In the lab, MoO3 (α, orthorhombic) shows a band gap of 3.0 eV (bulk, approximate value). With vdW-DF-cx, we obtain for MoO₃-II in P2₁/m, monoclinic a computed electronic band gap of 1.79 eV.

Calculations on trigonal ScCuAsI in P3̄m1, trigonal with r2SCAN, of the electrons alone, at long wavelengths yield a RI of 3.136 and a birefringence of 0.940.